Calculated properties

## bare W(110), bis(cyclopentadienyl)dimethylhafnium adsorbed, 1.13 nm² cell, gas at 10 Pa
transition-state theory on r²SCAN+rVV10 results
remark: the adsorbed molecule has a nearly broken bond
log10 of the equilibrium fractional coverage by the intact molecule, ignoring reactions (250 °C): 0.0

## non-crystalline SiO2 with 4.1 surface OH groups per square nanometer, MoO2Cl2 adsorbed on a full inhibitor layer of trimethoxy(propyl)silane (bound by Si(nPr)(OMe)3 + H* → SiC5H13O2* + CH4O; 2.8 per nm²), 1.45 nm² cell, gas at 10 Pa
transition-state theory on r²SCAN+rVV10 results
remark: not checked against measurements; one patch of a glass that a learned potential made; the slab has a lower form; with estimated vibrations
log10 of the equilibrium fractional coverage by the intact molecule, ignoring reactions (400 °C): -10.1

## bare ruthenium(0001), (dimethylamino)dimethyl(3,3,3-trifluoropropyl)silane adsorbed, 1.01 nm² cell, gas at 10 Pa
transition-state theory on rev-vdW-DF2//r²SCAN+rVV10 results
remark: this method missed its lab check on desorption
log10 of the equilibrium fractional coverage by the intact molecule, ignoring reactions (250 °C): -4.1

## non-crystalline HfO2 with 6.7 surface OH groups per square nanometer, HfCl4 adsorbed on a full inhibitor layer of iodoethane (bound by EtI → C2H5* + I*; 1.7 per nm²), less one molecule per cell,, 1.19 nm² cell, gas at 10 Pa
transition-state theory on HSE06-D3(BJ)//r²SCAN+rVV10 results
remark: not checked against measurements; one patch of a glass that a learned potential made; with estimated vibrations
log10 of the equilibrium fractional coverage by the intact molecule, ignoring reactions (250 °C): 0.0